an O vacancy in amorphous In-Ga-Zn oxide (In:Ga:Zn = 2:1:3), 162-atom sample no. 6, Fermi level at the conduction band minimum, against ½O2; HSE06 (remark: a learned potential made the glass; not checked against measurements); lowest formation energy plus long-range migration barrier (charge +2): 2.95 eV
ionizing electron–C2HF collision producing CF + CH⁺ + 2e in the gas phase, parent molecule: fluoroacetylene; PBE0-D3(BJ)//ωB97X-D3(BJ); thermochemical threshold energy at 0 K: 18.63 eV
InGaZnO4 (amorphous, low density, 5.53 g/cm³), Zn atom (bonded to 4 O; 2.46 Å from the defect) at interstitial H (charge -1; as a hydroxyl; nearest metals Zn at 2.4 Å, Zn at 2.5 Å, Zn at 2.7 Å, In at 3.2 Å and Ga at 3.3 Å); r²SCAN (remark: not checked against measurements; a learned potential made the glass; it may ionize in a larger cell; metals trap two of the electrons, and in HSE06 such forms are almost never as stable as charge +1; includes a lasting rearrangement of the glass; without the cell's charged background, about 0.2 eV higher per unit of positive charge; with the core hole its sign may differ); initial-state Zn 1s binding-energy shift (relative to its element's mean in the defect-free film): 0.36 eV; initial-state Zn 1s binding-energy shift (relative to the same atom without the defect): 0.37 eV
gas-phase reaction [LaI3]2 → 2 LaI3; r2SCAN-D4//PBE0-D3(BJ) (remark: not checked against measurements); dissociation enthalpy at 298 K: 182.0 kJ/mol
aqueous conversion of [Sn(OH)2(H2O)] (distorted trigonal pyramidal, singlet) to [Sn(OH)2(H2O)2] (seesaw, singlet), any H2O consumed or released counted as liquid water; ωB97M-V/SMD//B3LYP-D4 with no outer waters (remark: not checked against measurements); standard Gibbs energy change at 25 °C: 9.6 kJ/mol
single gas-phase pair of neutral Ag and Te atoms, lowest-lying state found, measured from the free-atom dissociation limit; scalar-relativistic PBE0 (remark: not checked against measurements); interaction energy (2.4 Å apart): -1.889 eV
initially bare β-Si3N4(10-10), after adsorbing 3.0 Cl per nm², 1.32 nm² cell; r2SCAN+rVV10 (remark: a rebuilt layer, which a real surface needn't reach; from a provisional projection); mean ICOHP of the intact back bonds to N before the modification (surface Si bonded to 1 Cl of the added atoms): -9.27 eV; mean ICOHP of the intact back bonds to N after the modification (surface Si bonded to 1 Cl of the added atoms): -7.99 eV
Cl⁻ formation by electron impact on gas-phase GeH2Cl (ion-pair channel, with GeH2⁺ left as a weakly bound complex); CCSD(T)//ωB97X-D3(BJ) (remark: not checked against measurements); thermochemical threshold energy at 0 K: 8.33 eV
amorphous form of Ga2O3, Ga atom (neighbours O at 1.86, 1.92 and 1.94 Å; H at 1.54 Å; nearest metal Ga at 3.16 Å; 1.54 Å from the defect) at an O vacancy holding one H (charge +1; as H on metal; the missing O was bonded to 3 Ga; nearest metals Ga at 1.7 Å, Ga at 2.5 Å, Ga at 2.6 Å, Ga at 3.6 Å and Ga at 3.6 Å); HSE06 ΔSCF on r2SCAN geometries (remark: not checked against measurements; a learned potential made the glass; includes a lasting rearrangement of the glass; without the cell's charged background, about 0.2 eV higher per unit of positive charge); core-level Ga 2p binding-energy shift (relative to its element's mean in the defect-free film): 0.10 eV
cyclo[CCHCHCHCH] adsorbed on Rh(111) precovered with 3.0 I per nm², surface cell area 1.01 nm²; rev-vdW-DF2; net Bader charge on the adsorbate: -0.33 e; work function change on adsorption: -0.26 eV; highest harmonic wavenumber of the adsorbate: 3099 cm-1
clean Mo(110) surface, MoOCl4 adsorbed on a full inhibitor layer of pyridine (bound by pyridine → C5H4N* + ½ H2; 4.6 per nm²), 1.54 nm² periodic slab, gas held at 10 Pa; transition-state theory on rev-vdW-DF2//r2SCAN+rVV10 (remark: not checked against measurements; each molecule is taken to wait as the bound ion; the adsorbed precursor is ionized, so this holds only at about one per cell; with estimated vibrations); log10 of the equilibrium fractional coverage by the intact molecule, ignoring reactions (400 °C): 0.0
Ag at the (10-11)[1-210] symmetric tilt grain boundary in hcp Ru, most stable site, one solute atom per 0.66 nm²; r²SCAN; shortest Ag-Ru distance from the solute: 2.65 Å; Bader charge of the Ag solute: -0.09 e; Voronoi volume of the Ag solute: 14.9 Å³
clean Cu(111) surface, inhibitor layer of HCOOH (bound by HCOOH → CHO2* + ½ H2), 1.48 nm² supercell; r2SCAN+rVV10 (remark: this method missed its lab check on layers' densities and losses); saturation coverage (until sites run out or further molecules gain over 0.5 eV less than the first): 6.7 molecules per nm²
one Cl atom filling a single Si vacancy 0.4 Å beneath the Sc-terminated (010) facet of ScSi, axes c < a < b, Cl relaxes off the site; BEEF-vdW on rescaled rev-vdW-DF2 geometries (remark: the same calculation in rev-vdW-DF2 missed its lab check on pure metals; reference state: run without spin, though it may be magnetic); segregation energy (from the like site 5.4 Å deep, negative if this site is favored): -2.28 eV
gaseous Zr(SH)⁺, triplet, cation of: (sulfanyl)zirconium; ωB97X-D3(BJ); Zr-S distance: 2.328 Å
aminated m-HfO2(001) with 3.8 bridging NH2/nm² and 3.8 bridging OH/nm², C atom (in C5H7O2; bonded to 3 H and C; one of 2 alike) of reacted acetylacetone (enol) (split into C5H7O2 (on Hf) and H (on N)), at a coverage of 0.95/nm²; HSE06 ΔSCF on r2SCAN+rVV10 geometries (remark: its lab check passed, but had no case like this; the surface is metastable, as it has a lower form; other products may be lower); core-level C 1s binding energy (from the vacuum level of the adsorbate-free surface, calibrated to one measured line): 290.10 eV
zero-bias junction of w-GaN(0001) with N-terminated NbN(111) on both sides, sharp-interface monodomain model, 8 cation planes, NbN (NaCl prototype, Fm-3m) strained to the film's in-plane cell; r2SCAN+rVV10 (remark: this method missed its lab check; includes any change in the interface's bonding); change in the electron barrier on polarization switching (pointing away from the electrode minus toward it): 0.44 eV; change in the electron barrier on polarization switching (pointing away from the electrode minus toward it, scaled to a thick film): 0.44 eV; effective screening length: 0.015 Å
Al2O3 on (0001) Al0.25Ga0.75N, Al atom (bonded to 3 O at 1.77 to 1.81 Å and 1 N at 1.89 Å; 1.0 Å into the amorphous Al2O3 from the interface at the N face (000-1) of Al0.25Ga0.75N) in a stack; r2SCAN ΔSCF on HSE06 geometries (remark: atoms' shifts narrowly missed their lab check; one small model of the interface; the glass has partly ordered; the frozen core made Al's shifts 12% off in test molecules; includes this model's interface dipole); core-level Al 2p binding-energy shift (relative to the mean line inside the Al0.25Ga0.75N): 1.01 eV
AlN, Zr-on-Al substitution, +1 charge state, excluding phonon scattering by free carriers, isotropic average; PBEsol (partly with r2SCAN force constants) + T-matrix and Boltzmann transport (remark: the same calculation in r2SCAN missed its lab check on dopants that give free carriers; the defect's scattering is probably a little low); threshold defect concentration (lowering the lattice thermal conductivity at 300 K by 10%): 3.2e+18 cm⁻³; threshold defect concentration (lowering the lattice thermal conductivity at 300 K by 50%): 6e+19 cm⁻³
C49 HfSi2 [Cmcm]; r²SCAN (remark: not checked against measurements); ballistic conductance per area (across the (111) plane): 0.376 ×10¹⁵ S/m²; ballistic conductance per area (mean over all planes): 0.337 ×10¹⁵ S/m²
gas-phase formation of Co(CH3O)(CO)3 and CH3CHCH2 from Co(CH2CHCH2)(CO)3 and CH3OH by protonolysis; ωB97X-D3(BJ); activation entropy at 298 K and 1 bar (from separated reactants, singlet path): -165.5 J/(mol K); zero-point contribution to the activation enthalpy (from separated reactants, singlet path): -9.8 kJ/mol
a-Al2O3 with an OH site density of 7.2 sites/nm², bis(ethylbenzene)molybdenum adsorbed on a full inhibitor layer of bis(dimethylamino)dimethylsilane (bound by SiMe2(NMe2)2 + H* → SiC4H12N* + C2H7N; 1.8 per nm²), 1.11 nm² supercell; r2SCAN+rVV10 (remark: crowded by its periodic images; one patch of a glass that a learned potential made; the slab has a lower form); shortest distance from the molecule's H to the surface's O: 2.43 Å; height of the precursor's Mo above the undisturbed layer's top heavy atom: 2.7 Å; net Bader charge of the adsorbed molecule: 0.00 e
RhSb [Pnma], r2SCAN structure, axes b < a < c; PBEsol; product ρλ of resistivity and mean free path (constant mean free path, along a): 23.2 ×10⁻¹⁶ Ω m²; product ρλ of resistivity and mean free path (constant mean free path, along b): 19.0 ×10⁻¹⁶ Ω m²; product ρλ of resistivity and mean free path (constant mean free path, along c): 20.9 ×10⁻¹⁶ Ω m²; product ρλ of resistivity and mean free path (constant mean free path, from the conductivity's mean over directions): 20.9 ×10⁻¹⁶ Ω m²
gas-phase reaction Ge(NMe2)4 → Ge(NMe2)3 + NMe2; ωB97M-V//PBE0-D3(BJ) (remark: not checked against measurements); bond dissociation enthalpy at 298 K: 305.3 kJ/mol; Gibbs energy of reaction at 298 K and 1 bar: 242 kJ/mol; Gibbs energy of reaction at 500 K and 1 bar: 198 kJ/mol; Gibbs energy of reaction at 700 K and 1 bar: 155 kJ/mol